Calculations on titanium-vacancy-assisted migration of titanium-site potassium in tetragonal C1 N1 Ti2 (I4₁/amd) (an ordered alloy) with DFT-r2SCAN (remark: this method missed its lab check) yield an activation energy of diffusion at a fixed vacancy concentration of 4.14 eV.